First-principles data

## HfTiGe2O8 (I-4m2)
HSEsol results
computed band gap: 4.3 eV